Calculated properties

When Al2BiLaO6 [Imm2] is calculated with LDA (remark: doubtful: it includes the strain energy of another functional's geometry), the heat of formation is -3.06 eV per atom.
When Zr2HfO6 [Immm] is calculated with PBEsol, the heat of formation is -3.55 eV per atom.
We ran PBEsol on In4GeO8 [C2/m] and found that its heat of formation is -1.59 eV per atom.
When ordered Si2.5Ge0.5C2 [R3m] is calculated with vdW-DF-C09 (remark: doubtful: it includes the strain energy of another functional's geometry), the heat of formation is -0.01 eV per atom.
When WTaGe2 [R-3m] is calculated with PET-OMAD-S (machine-learned potential), the heat of formation is 0.42 eV per atom.
We ran RPBE on ordered Sn0.1Ge0.9 [Imm2] and found that its heat of formation is 0.02 eV per atom.
When ZrWSe2Te2 [P3m1] is calculated with rev-vdW-DF2, the heat of formation is -0.61 eV per atom.
When FeRuCe2Si2 [P-4m2] is calculated with PBEsol, the heat of formation is -0.66 eV per atom.
We ran vdW-DF-C09 on GaAlY [Cmcm] (remark: doubtful: it includes the strain energy of another functional's geometry) and found that its heat of formation is -0.63 eV per atom.
We ran PBEsol on ordered Hf0.5Zr0.5O2 [P21212] and found that its heat of formation is -3.58 eV per atom.
When NbTiSr2O6 [P4/mmm] is calculated with PBEsol, the heat of formation is -3.12 eV per atom.
We ran PBE on Sr2HfZrO6 [P4/mmm] and found that its heat of formation is -3.32 eV per atom.
When BaLu2Ti [P-6m2] is calculated with PBEsol, the heat of formation is 0.33 eV per atom.
We ran BLYP on Co7Mo3Nb3 [R3m] (remark: doubtful: it includes the strain energy of another functional's geometry) and found that its heat of formation is -0.02 eV per atom.
We ran vdW-DF-C09 on BiAuSe2 [P3m1] (remark: doubtful: it includes the strain energy of another functional's geometry) and found that its heat of formation is 0.09 eV per atom.
When ordered PbS0.25Se0.75 [I4/mmm] is calculated with PBEsol, the heat of formation is -0.53 eV per atom.